DFT results

Task: estimate the HSE06 on r²SCAN geometries result for an O atom (bonded to 1 Ga and 2 Zn; 3.90 Å from the defect) at an O vacancy (charge +2; the missing O was bonded to 1 In and 3 Zn; nearest metals In at 2.2 Å, Zn at 2.3 Å, Zn at 2.4 Å, Zn at 2.5 Å and Ga at 3.6 Å) in a-InGaZnO4 (low density, 5.24 g/cc) (remark: such values missed their lab check; a learned potential made the glass; includes a lasting rearrangement of the glass).
Answer: ¹⁷O quadrupole coupling constant (C_Q) 4.60 MHz